Task: estimate the scalar-relativistic r2SCAN result for a single gas-phase pair of neutral Be and Y atoms (lowest electronic state found, classical scattering by the repulsive part of the potential, Be striking Y at rest, by laboratory energy) (remark: not checked against measurements).
Answer: nuclear contribution to the stopping cross section at 110 eV 43.3 eV Å², nuclear contribution to the stopping cross section at 330 eV 67.2 eV Å², nuclear contribution to the stopping cross section at 1101 eV 96.1 eV Å² and nuclear contribution to the stopping cross section at 3304 eV 112 eV Å²

Task: estimate the scalar-relativistic r2SCAN result for an isolated pair of neutral P and La atoms (lowest electronic state found, classical scattering by the repulsive part of the potential, La striking P at rest, by laboratory energy) (remark: not checked against measurements).
Answer: nuclear contribution to the stopping cross section at 548 eV 749 eV Å², nuclear contribution to the stopping cross section at 1645 eV 1320 eV Å², nuclear contribution to the stopping cross section at 5485 eV 2150 eV Å² and nuclear contribution to the stopping cross section at 16454 eV 3100 eV Å²

Q: What does scalar-relativistic r2SCAN give for a single gas-phase pair of neutral Li and Ta atoms (lowest electronic state found, classical scattering by the repulsive part of the potential, Li striking Ta at rest, by laboratory energy) (remark: not checked against measurements)?
A: The nuclear contribution to the stopping cross section at 104 eV is 15.5 eV Å², the nuclear contribution to the stopping cross section at 312 eV is 25.0 eV Å², the nuclear contribution to the stopping cross section at 1038 eV is 37.8 eV Å² and the nuclear contribution to the stopping cross section at 3115 eV is 48.0 eV Å².

Q: What does scalar-relativistic r2SCAN give for a single gas-phase pair of neutral As and Se atoms (lowest electronic state found, classical scattering by the repulsive part of the potential, Se striking As at rest, by laboratory energy) (remark: not checked against measurements)?
A: The nuclear contribution to the stopping cross section at 205 eV is 416 eV Å², the nuclear contribution to the stopping cross section at 616 eV is 769 eV Å², the nuclear contribution to the stopping cross section at 2054 eV is 1430 eV Å² and the nuclear contribution to the stopping cross section at 6162 eV is 2230 eV Å².